Simulation summary

melt-quenched amorphous InGaZnO4 (quench rate 270 K/ps), O atom (bonded to 1 Ga and 3 Zn; 3.59 Å from the defect) at an O vacancy holding two H (charge +2; as one H on metal and a hydroxyl; the missing O was bonded to 2 In, 1 Ga and 1 Zn; nearest metals Ga at 1.7 Å, Zn at 2.2 Å, In at 2.3 Å, In at 2.3 Å and In at 3.7 Å) by LAK on r²SCAN geometries (remark: such values missed their lab check; a learned potential made the glass) -> ¹⁷O QCC (C_Q) -4.11 MHz